DFT results

LDA run on Zn2Ge2P3Sb [C2] finished: hole mass (harmonic mean over directions) = 0.142 m_e